DFT results

With DFT-r2SCAN, we obtain for SrPtZn2 in Pnma an imaginary dielectric function ε2 (interband only) at 0.5 eV of 53, an imaginary dielectric function ε2 (interband only) at 0.75 eV of 36, an imaginary dielectric function ε2 (interband only) at 1 eV of 25, an imaginary dielectric function ε2 (interband only) at 1.25 eV of 27, an imaginary dielectric function ε2 (interband only) at 1.5 eV of 22 and an imaginary dielectric function ε2 (interband only) at 2 eV of 16. With DFT-r2SCAN, we obtain for PtCuAl2 in Fm-3m an imaginary dielectric function ε2 (interband only) at 0.5 eV of 18, an imaginary dielectric function ε2 (interband only) at 0.75 eV of 15, an imaginary dielectric function ε2 (interband only) at 1 eV of 13, an imaginary dielectric function ε2 (interband only) at 1.25 eV of 7.8, an imaginary dielectric function ε2 (interband only) at 1.5 eV of 3.4 and an imaginary dielectric function ε2 (interband only) at 2 eV of 18. With DFT-r2SCAN, we obtain for Sr₂RuZnN in P4/mmm, tetragonal an imaginary dielectric function ε2 (interband only) at 3 eV of 4.7 and an imaginary dielectric function ε2 (interband only) at 5 eV of 4.5. With DFT-r2SCAN, we obtain for SrMg₄Pt in Pmma, orthorhombic an imaginary dielectric function ε2 (interband only) at 3 eV of 4.9 and an imaginary dielectric function ε2 (interband only) at 5 eV of 2.8.